Simulation summary

1. amorphous TiO2 with 4.1 OH per nm², reaction C6H6N* + H2 → aniline + H* at a full inhibitor layer of aniline (bound by aniline + OH* → C6H6N* + H2O; 2.7 per nm²), 1.46 nm² cell: r²SCAN+rVV10 (remark: one patch of a glass that a learned potential made) length of the new H-Ti bond in the product 1.71 Å